First-principles data

- diamond (carbon), Zn in an interstitial position (Zn_i), defect charge -1, spin magnetic moment 1 μB: PBEsol (remark: from a small supercell, whose images affect the defect strongly) separation between zinc and its 4th closest neighboring carbon atom 1.79 Å, bond-stretching force constant k between Zn and its 4th closest C atom 21.6 eV/Å², separation between zinc and its 5th closest neighboring carbon atom 1.89 Å, bond-stretching force constant k between Zn and its 5th closest C atom 11.9 eV/Å²
- zinc blende carborundum, Zn dopant on a Si site (Zn_Si), neutral defect with 2 unpaired electrons: PBEsol (remark: rough, as its spin state depends on the k-points) minimum zinc–carbon separation r_min 1.96 Å, bond-stretching force constant k between Zn and its nearest C neighbor 8.6 eV/Å², interatomic distance r between Zn and its 2nd–4th closest C atoms 2.06 Å, Zn–C stretching force constant for the 2nd to 4th nearest C atoms 4.0 eV/Å²